Al2InPSb2 (P3m1), neutral P vacancy, 54-atom host supercell / rev-vdW-DF2 / theoretical energy gap between occupied and unoccupied states: 0.000 eV
BaPbHf2O6 (Amm2), Cu substituting for Pb, 1 in 4 / r2SCAN / theoretical energy gap between occupied and unoccupied states: 1.415 eV